When orthorhombic Pt2SiGe (Pmc21, no. 26) is calculated with r2SCAN+SOC (remark: doubtful: it includes the strain energy of another functional's geometry), the enthalpy of mixing ΔH_mix from the Pnma end members PtSi and PtGe is 14.77 meV/atom.

We ran PBE on monoclinic Pt4Si3Ge (Pm, no. 6) (remark: doubtful: it includes the strain energy of another functional's geometry) and found that its enthalpy of mixing ΔH_mix from the Pnma end members PtSi and PtGe is 5.534 meV/atom.

We ran PBE on monoclinic Pt4SiGe3 (Pm, no. 6) (remark: doubtful: it includes the strain energy of another functional's geometry) and found that its enthalpy of mixing ΔH_mix from the Pnma end members PtSi and PtGe is 4.451 meV/atom.